Simulation summary

At the r2SCAN+U level, PtNiPoO6 (No. 102) shows a Ni-site Vzz of -0.72 ×10²¹ V/m², a quadrupole asymmetry parameter for nickel of 0.72, an unsigned quadrupole coupling constant (QCC) of Ni of 2.82 MHz, a highest NQR transition frequency for Ni of 1.52 MHz, a Po-site Vzz of 9.10 ×10²¹ V/m² and a quadrupole asymmetry parameter for polonium of 0.61. At the DFT (r2SCAN) level, Hf2InSb3 (P-4m2) shows a bulk resistivity times mean free path along the axis where the product is largest of 62.1 ×10⁻¹⁶ Ω m².